First-principles data

## TiTaNiAu in P4mm
r²SCAN results
computed bandgap: 0.0 eV

## K3ErY2O6 in C2/m
HSE06 results
remark: 4f levels left out
computed bandgap: 5.6 eV

## ScBr₃ in C2/m
r2SCAN+rVV10 results
computed bandgap: 3.1 eV
expt.: ScBr3 (R-3): optical gap 3.5 eV (p to d band edge, approximate, optical absorption)

## CsCeReN₄ in P2₁/m
HSE06 results
computed bandgap: 2.4 eV

## C₃₃H₃₃Fe₃MoO₃P₃ in R3
HSE06 results
computed bandgap: 4.4 eV

## Nb₂Ru₃Si₂ in R3m
HSE06 results
computed bandgap: 0.7 eV

## MgTaN₂ in I4₁/amd
HSE06 results
computed bandgap: 0.0 eV

## Li₂LaBiSe₄ in P2/m
HSE06 results
computed bandgap: 1.9 eV

## GaNbO₄ in Pnc2
HSE06 results
computed bandgap: 4.7 eV

## LiNi(SO4)F in P-1
HSE06 results
computed bandgap: 5.9 eV

## K₂CeW₃O₁₂ in R3̄m
HSE06 results
computed bandgap: 3.3 eV

## Ca₂Pt₇GaAs₃ in I4̄m2
r²SCAN results
computed bandgap: 0.0 eV